Al6CoRh2Ru3 [#65], v(Al)^0 defect (14-fold site), 36-site supercell; r2SCAN meta-GGA; mean outward NN displacement Δr around the defect: -0.023 angstrom; largest displacement of a host atom: 0.089 angstrom
ordered Mg0.5Hg0.5Se [#31]; DFT (PBEsol); V/N: 28 Å³ per atom